DFT results

ring fragment cyclo[C(CH2CH3)CH2CH2CH2CH] adsorbed on the Al-terminated RuAl(100) facet by detailed balance with unit sticking on rev-vdW-DF2 (remark: this method missed its lab check on binding energies) → log10 of the desorption rate constant in s⁻¹ (200 °C) 7.6, log10 of the desorption rate constant in s⁻¹ (300 °C) 9.5, log10 of the desorption rate constant in s⁻¹ (400 °C) 10.7
SiCl3N(CH3)2 adsorbed on Si-terminated ZrSi2(021) (axes c < a < b) by detailed balance with unit sticking on optB88-vdW//rev-vdW-DF2 (remark: the same calculation in rev-vdW-DF2 missed its lab check on binding energies) → log10 of the desorption rate constant in s⁻¹ (200 °C) 9.5, log10 of the desorption rate constant in s⁻¹ (300 °C) 10.8, log10 of the desorption rate constant in s⁻¹ (400 °C) 11.7
Rh(Me-amd)(CO)2 adsorbed on Al/Rh-terminated RhAl(110), Me-amd: N,N'-dimethylacetamidinate by detailed balance with unit sticking on r2SCAN+rVV10//rev-vdW-DF2 (remark: the same calculation in rev-vdW-DF2 missed its lab check on binding energies) → log10 of the desorption rate constant in s⁻¹ (200 °C) -15.7, log10 of the desorption rate constant in s⁻¹ (300 °C) -9.5, log10 of the desorption rate constant in s⁻¹ (400 °C) -5.1
CoCl2 on Co/Si-terminated CoSi(100) by detailed balance with unit sticking on optB88-vdW//rev-vdW-DF2 (remark: the same calculation in rev-vdW-DF2 missed its lab check on binding energies) → log10 of the desorption rate constant in s⁻¹ (200 °C) -22.3, log10 of the desorption rate constant in s⁻¹ (300 °C) -15.3, log10 of the desorption rate constant in s⁻¹ (400 °C) -10.5
C2H2 on Al/Ir-terminated IrAl(110) by detailed balance with unit sticking on RPBE//rev-vdW-DF2 (remark: the same calculation in rev-vdW-DF2 missed its lab check on binding energies) → log10 of the desorption rate constant in s⁻¹ (200 °C) -4.2, log10 of the desorption rate constant in s⁻¹ (300 °C) -0.5, log10 of the desorption rate constant in s⁻¹ (400 °C) 2.1
SiHF3 adsorbed on Si-terminated Mo5Si3(110) by detailed balance with unit sticking on rev-vdW-DF2 (remark: this method missed its lab check on binding energies; some starts fell apart, so it may be short-lived) → log10 of the desorption rate constant in s⁻¹ (200 °C) 13.1, log10 of the desorption rate constant in s⁻¹ (300 °C) 13.4, log10 of the desorption rate constant in s⁻¹ (400 °C) 13.5
TiF4 on Si/Ti-terminated Ti5Si3(0001) by detailed balance with unit sticking on RPBE//rev-vdW-DF2 (remark: the same calculation in rev-vdW-DF2 missed its lab check on binding energies; the program warned about an electronic state) → log10 of the desorption rate constant in s⁻¹ (200 °C) 5.9, log10 of the desorption rate constant in s⁻¹ (300 °C) 7.8, log10 of the desorption rate constant in s⁻¹ (400 °C) 9.1
Al-terminated Al3Ti(110) slab carrying adsorbed Al(CH3CH(CH3)O)Cl2 by detailed balance with unit sticking on RPBE//rev-vdW-DF2 (remark: the same calculation in rev-vdW-DF2 missed its lab check on binding energies) → log10 of the desorption rate constant in s⁻¹ (200 °C) 3.3, log10 of the desorption rate constant in s⁻¹ (300 °C) 5.9, log10 of the desorption rate constant in s⁻¹ (400 °C) 7.6